First-principles data

harmonic transition-state theory on r2SCAN+rVV10//rev-vdW-DF2 run on the reaction CH3CC* → CH2CC* + H* on Co/Si-terminated CoSi(100) (remark: the same calculation in rev-vdW-DF2 missed its lab check on barriers; the slab's lower magnetic state isn't used) finished: log10 of the forward rate constant in s⁻¹ (200 °C) = 5.0, log10 of the forward rate constant in s⁻¹ (300 °C) = 6.3, log10 of the forward rate constant in s⁻¹ (400 °C) = 7.2, log10 of the backward rate constant in s⁻¹ (300 °C, per site at unit coverages) = 9.5
r2SCAN meta-GGA run on a-InGaZnO4 at a low density of 5.53 g/cm³, 96 O atoms, quenched sample no. 1, free of defects (remark: not checked against measurements; a learned potential made the glass) finished: standard deviation over atoms of the initial-state O 1s shift = 0.38 eV, lowest initial-state O 1s binding-energy shift (relative to their mean) = -0.75 eV, highest initial-state O 1s binding-energy shift (relative to their mean) = 1.17 eV
optB88-vdW//rev-vdW-DF2 run on the reaction BHBr2* → BBr2* + H* on Mo(111) (remark: the same calculation in rev-vdW-DF2 missed its lab check; only an estimate, as no saddle converged; a reactant or product has no intact minimum; further bonds break past the saddle) finished: activation barrier from the adsorbed reactant = 0.77 eV, energy of the transition state relative to the gas-phase reactant = -2.13 eV
r2SCAN ΔSCF on r2SCAN+rVV10 geometries run on amorphous Al2O3 with 7.2 OH per nm², I atom (no bond to the surface; accepting 3 H bonds from O) of reacted SiI4 (split into I3Si (on O) and I (with no bond to the surface)), coverage 0.90 per nm² (remark: its lab check passed, but had no case like this; one small patch, and a learned potential made the glass; the surface is metastable, as it has a lower form; other products may be lower) finished: core-level I 3d5/2 binding energy (from the vacuum level of the adsorbate-free surface, calibrated to one measured line) = 623.63 eV
B2GP-PLYP-D3(BJ)//ωB97X-D3(BJ) run on gas-phase dissociation BMe(OiPr) → BMe + OiPr (remark: not checked against measurements) finished: bond dissociation energy at 0 K = 4.87 eV
optB88-vdW//rev-vdW-DF2 run on surface decomposition of SiH2Cl* to SiH2* + Cl* on the Si termination of tetragonal-phase MoSi2(112) (remark: not checked against measurements) finished: reaction energy (each species adsorbed separately) = -0.38 eV
r2SCAN+rVV10 run on β-Si3N4(0001) with 6.0 OH and 6.0 NH per nm², carrying the product of Mo(CO)6 → Mo(CO)5* + CO, reaction Mo(CO)5* + H2 → Mo(CO)5(H2) (which leaves the surface), cell footprint 1.50 nm² (remark: not checked against measurements; the saddle may be that of another motion; the slab has a lower form) finished: activation barrier (from the adsorbed state) = 0.64 eV, transition-state energy (relative to the separated reactants) = 0.55 eV
r2SCAN+rVV10 run on OH-terminated a-SiO2, 4.1 OH/nm², etch step (*O)3Si(OH) + HF(g) + HF(g) → (*O)2SiF(OH) + *OH + HF(g) (HF breaking the Si-O back bond, with a second HF as the proton's relay), initial d(Si–O) = 1.60, 1.63, 1.64, 1.64 Å at one Si site, 1.45 nm² supercell (remark: not checked against measurements; a better way to the gas may need less; one patch of a glass that a learned potential made; one site of one small amorphous model; the surface is metastable, as it has a lower form) finished: desorption energy of the gaseous product = 0.26 eV
r2SCAN+rVV10 run on short-circuited SrIrO3/BaTiO3/SrIrO3 (001) capacitor with a tetragonal P4mm film and SrO-terminated electrodes, TiO2-terminated film of 17 cation planes, cubic perovskite SrIrO3 electrodes coherently strained to the film, sharp interfaces, monodomain (remark: not checked against measurements) finished: out-of-plane polarization in the film's middle as a share of the bulk's = 75 %
rev-vdW-DF2 run on solid SbF3, molecular crystal, space group Ama2, 2 formula units per primitive cell (remark: this method missed its lab check on differences between like compounds; the crystal's bond lengths may be wrong, to judge by measurements; this functional's sublimation energies depend on the pseudopotentials) finished: static sublimation energy (no vibrations) = 112.3 kJ/mol, sublimation enthalpy at 298 K = 108.8 kJ/mol, energy to separate the crystal into unrelaxed molecules = 169.5 kJ/mol, energy change of a free molecule on relaxing from its shape in the crystal = -57.3 kJ/mol
optB88-vdW//rev-vdW-DF2 run on the reaction SiF2CH3* → SiFCH3* + F* on Ni-terminated δ-Ni2Si(100) (axes b < a < c) (remark: the same calculation in rev-vdW-DF2 missed its lab check) finished: activation barrier from the adsorbed reactant = 0.83 eV
rev-vdW-DF2 run on otherwise H-covered Si(001)-2×1, band of the umbrella of SiH3 bonded to Ge (one mode per cell) at the reacting site after the step SiH3CH3(g) → SiH3* + CH3* (at neighbouring atoms of two dimers in one row (bare Ge and bare Ge)), 2.4 nm² cell (remark: the product may have lower forms) finished: harmonic wavenumber = 827 cm-1
DFT-LDA run on tetragonal (P42/nmc) Hf0.5Zr0.5O2 with Y on 6.25% of the cation sites and compensating vacancies on 1.56% of the O sites, clamped to the polar phase's (001) plane at +3% biaxial strain, in its own lowest orientation, one quasi-random Hf15Zr15Y2O63 cell (remark: not checked against measurements; the tetragonal cell is distorted, and is tetragonal only on average) finished: mean optical permittivity = 5.08
r2SCAN+rVV10 run on monoclinic P21/c Hf0.5Zr0.5O2 with 3.12% cation-site Be doping and 1.56% of O sites vacant for charge compensation, on a (111) polar-phase template at 0% epitaxial strain, in its own energetically favored orientation, one Zr16Hf15BeO63 quasirandom configuration (remark: not checked against measurements; the monoclinic phase is strongly distorted) finished: mean static permittivity (at fixed strain) = 27.1, static permittivity normal to the film (at fixed strain, with its long axis at about 55° to the film's normal, its twofold axis at about 55° to the film's normal and the normal within its acute angle) = 24.2, mean optical permittivity = 4.66, lowest principal static permittivity (at fixed strain) = 17.9, middle principal static permittivity (at fixed strain) = 24.2, highest principal static permittivity (at fixed strain) = 39.2
B2GP-PLYP-D3(BJ)//ωB97X-D3(BJ) run on gaseous CF3CH=CF2, name: 1,1,3,3,3-pentafluoropropene (remark: not checked against measurements) finished: anion vertical detachment energy = 1.63 eV
r2SCAN with HSE06 band edges run on monoclinic Al7BN8 in #8, O in an interstitial position (O_i), ordered alloy (remark: a lower state may be missing; the guest may have taken a host atom's site) finished: zero phonon line (electron capture at charge +1) = 3.18 eV, relaxation energy (electron capture at charge +1) = 1.20 eV, mean phonon energy (electron capture at charge +1) = 91 meV, lower bound on the Huang Rhys factor (electron capture at charge +1) = 13.2, classical barrier to nonradiative capture (electron capture at charge +1) = 0.82 eV, emission width at 300 K (electron capture at charge +1) = 0.80 eV